Calculated properties

Task: estimate the optB88-vdW//r2SCAN+rVV10 result for the reaction MoF6 → MoF6* (between the inhibitors) at a full inhibitor layer of butanal (bound by butanal → C4H7O* + ½ H2; 5.6 per nm²) on bare TiN(100) (1.78 nm² cell) (remark: not checked against measurements).
Answer: energy change of reaction from isolated reactants to adsorbed products -2.90 eV

Task: estimate the r2SCAN+rVV10//rev-vdW-DF2 result for the reaction Mo(N(CH3)2)* → Mo* + N(CH3)2* on Mo(111) (remark: this method puts whole depositions too far uphill).
Answer: ΔE$_{rxn}$ (species adsorbed separately) 0.20 eV

Task: estimate the r2SCAN+rVV10//rev-vdW-DF2 result for the dissociation of adsorbed Ru(C$_{2}$H$_{5}$) into adsorbed Ru(C$_{2}$H$_{4}$) and H on Ru(0001) (remark: this method puts whole depositions too far uphill).
Answer: ΔE$_{rxn}$ (species adsorbed separately) -0.48 eV

Task: estimate the r2SCAN+rVV10//rev-vdW-DF2 result for the reaction COOH* → CO* + OH* on Ni/Si-terminated NiSi(010) (axes b < a < c) (remark: not checked against measurements).
Answer: ΔE$_{rxn}$ (species adsorbed separately) -0.67 eV

Task: estimate the optB88-vdW//rev-vdW-DF2 result for cyclo[CH(O)CH$_{2}$CH$_{2}$CHCHCH$_{2}$CH$_{2}$CH](ads) + O(ads) → cyclo[CCH$_{2}$CH$_{2}$CH(O)CHCH$_{2}$CH$_{2}$CH](ads) + OH(ads) on Rh(111) (remark: not checked against measurements).
Answer: ΔE$_{rxn}$ (species adsorbed separately) -0.02 eV

Q: What does r2SCAN on r2SCAN+rVV10 geometries give for the reaction Si-O + NH3 → Si-NH2 + H-O of one molecule with one Si-O bond in SiO$_{2}$ (amorphous, ordinary density, from bond switching) (single reaction site picked for a low TS: breaking bond 1.63 Å, first shell of attacked Si 4 O, first shell of leaving O 2 Si, angle at leaving atom 133°) (remark: the same calculation in r2SCAN+rVV10 missed its lab check on reaction energies; the glass is a bond-switching model)?
A: The ΔE$_{r}$ with respect to the isolated gas molecule and the empty glass host (exothermic if < 0) is 0.17 eV.

Task: estimate the r2SCAN+rVV10 result for the reaction Hf(NMe2)3* → Hf(NMe2)2* + NMe2* (further dissociation; following Hf(NMe2)4 → Hf(NMe2)3* + NMe2*; the grafted Hf is bonded to three O of the surface) on unpassivated monoclinic HfO$_{2}$($\bar{1}$11) surface (surface cell area 1.31 nm²) (remark: not checked against measurements).
Answer: ΔE$_{rxn}$ 1.29 eV

Q: What does optB88-vdW//rev-vdW-DF2 give for the reaction Cu(P(CH3)3)(acac)* + H* → Cu(P(CH3)3)* + Hacac* on Al-terminated θ-CuAl2(001) (Hacac: acetylacetone (enol), acac: acetylacetonate) (remark: this method puts whole depositions too far uphill; a bond is so stretched that an adsorbate may be little more than its pieces)?
A: The ΔE$_{rxn}$ (species adsorbed separately) is 0.37 eV.

Q: What does RPBE//rev-vdW-DF2 give for CH$_{3}$CO* dissociation to CH$_{3}$C* + O* over the Ru/Si-terminated CsCl-type RuSi(110) slab (remark: not checked against measurements)?
A: The ΔE$_{rxn}$ (species adsorbed separately) is 0.19 eV.

Q: What does optB88-vdW//rev-vdW-DF2 give for cyclo[CCH$_{2}$CH$_{2}$CHCCH$_{2}$CH$_{2}$CH](ads) + O(ads) → cyclo[CCH$_{2}$CH$_{2}$CHCCHCH$_{2}$CH](ads) + OH(ads) on Ir(111) (remark: not checked against measurements)?
A: The ΔE$_{rxn}$ (species adsorbed separately) is -0.08 eV.

Q: What does optB88-vdW//rev-vdW-DF2 give for the reaction Si2H6* → 2 SiH3* on Si-terminated C54-TiSi2(111) (remark: not checked against measurements)?
A: The ΔE$_{rxn}$ (species adsorbed separately) is -0.30 eV.

Q: What does optB88-vdW//rev-vdW-DF2 give for cyclo[CH(SiH$_{3}$)CHCHCHCH]_ads → Cp_ads + SiH$_{3}$_ads on the Si-terminated (011) facet of RhSi (MnP prototype, cell axes b < a < c) (remark: not checked against measurements; a pose with a barely broken bond is lower)?
A: The ΔE$_{rxn}$ (species adsorbed separately) is -0.38 eV.

Q: What does rev-vdW-DF2//r2SCAN+rVV10 give for the etch step *WOCl2 + *Cl → WOCl3(g) (the W is an adatom, and takes Cl from the terrace) on W(110) with its terrace covered by 5.3 Cl per nm² (surface unit cell of 1.13 nm²) (remark: not checked against measurements; the open-shell product is less sure)?
A: The ΔE$_{rxn}$ (to separated products) is 4.67 eV, the energy to desorb the gaseous product is 4.35 eV and the desorption energy of the gas-phase product from its most stable adsorbed configuration found is 4.68 eV.

Q: What does RPBE//r2SCAN+rVV10 give for the etch step (*Si)Si(OH)3 + H2O(g) → *SiH + Si(OH)4(g) (H2O breaking the last Si-Si back bond; once the site has reacted with 2 H2O) on (100) surface of Si$_{0.5}$Ge$_{0.5}$ in the 2×1 reconstruction with one H at each end of every dimer (Si center with initial d(Si–O) = 1.63, 1.64, 1.65 Å and d(Si–Si) = 2.36 Å, breaking the 2.36 Å bond, cell area 1.22 nm²) (remark: not checked against measurements; may include the relief of strain in an etched pit; one random arrangement of the alloy)?
A: The relative energy of the separated products (separated reactants = 0) is -1.70 eV, the reaction energy ΔE$_{r}$ (free reactants to adsorbed products, desorption excluded) is -1.43 eV and the E$_{des}$ of the gaseous product is -0.27 eV.

Q: What does RPBE//r2SCAN+rVV10 give for the reaction Co(CO)3(NO) → Co(CO)3* + NO* on bare Cu(111) (0.88 nm² cell) (remark: not checked against measurements; a structure isn't fully relaxed)?
A: The energy change of reaction from isolated reactants to adsorbed products is 0.70 eV.

Task: estimate the optB88-vdW//rev-vdW-DF2 result for the reaction Al(Me-amd)(C2H5)2* → Al(C2H5)2* + Me-amd* on Al/Ni-terminated NiAl(110) (Me-amd: N,N'-dimethylacetamidinate) (remark: this method puts whole depositions too far uphill).
Answer: ΔE$_{rxn}$ (species adsorbed separately) 0.15 eV